Calculated properties

With PBE, we obtain for a neutral Hg vacancy defect (Vac_Hg) (next to 1 S and 3 Se) in ordered Hg0.4Zn0.6S0.4Se0.6 (space group No. 8) (30-atom supercell) a calculated widest gap near the Fermi level of 0.265 eV and a calculated gap between filled and empty levels of 0.000 eV.
With r2SCAN+rVV10, we obtain for a neutral Fe self-interstitial (Fe_i) in CdI2-type ferrous iodide (24-atom supercell) (remark: doubtful: the cells may be in different spin or electronic states, so their differences needn't come from the stated change) a density of states within about 0.4 eV of the Fermi level of 0.355 states/eV per atom, a spin polarisation near the Fermi level of -19.80 % and a net spin moment of the cell of 5.849 μB.
With PBE0, we obtain for Al3AsSb2 (space group P3m1) a calculated widest gap near the Fermi level of 1.598 eV and a calculated gap between filled and empty levels of 1.598 eV.
Calculations on the (110) surface of RuNiAl2 (space group P4/mmm) (4.2 Å film) with PBE yield a surface energy of 2.07 J/m2.
Calculations on the CoFe (0 1 0) surface (space group No. 65) (4.0 Å slab) with PBEsol yield a surface energy of 2.56 J/m2.
Calculations on W2MoSiGe5 (space group C2) with PET-MAD-S 1.6 (machine-learned potential) yield a shear modulus (Hill average) of 122.8 GPa, a Young's modulus (Hill average) of 298.1 GPa, a highest zone-centre vibration of the computed cell of 356.3 cm⁻¹ and an energy of mixing from W2MoSi6 and W2MoGe6 in the C222 structure of 15.70 meV/atom.
With PET-MAD-S 1.6 (machine-learned potential), we obtain for the TiTaNbC3 (11-20) surface (space group No. 156) (7.7 Å slab) a surface energy of 3.72 J/m2.
With PW91, we obtain for the (001) surface of IrPt4 (space group I4/m) (5.9 Å film) a work function of 5.74 eV.
Calculations on hafnium disulphide (space group No. 29) with PBEsol yield a mean electronic relative permittivity of 12.04 and a long-wavelength refractive index (mean over directions) of 3.470. In the lab, HfS2 (CdI2 type, P-3m1) shows an electronic permittivity of 5.3 (in the basal plane, 298 K, infrared reflectance). In the lab, HfS2 (P-3m1) shows a refractive index of 2.49.
Calculations on an In-for-Hg substitution (In_Hg) in Hg2ZnTe3 (space group No. 5) (substituted fraction x = 1/8) with r2SCAN (remark: doubtful: it includes the strain energy of another functional's geometry) yield a substitution energy of 0.28 eV.
Calculations on NbIn3N4 (space group No. 221) with PET-OMAD-S (machine-learned potential) yield an energy of formation of 0.03 eV/atom.
With SevenNet-l3i5 (machine-learned potential), we obtain for the Sr2HfRuO6 (1 0 0) surface (space group No. 87) (5.7 Å slab) a surface energy of 1.00 J/m2.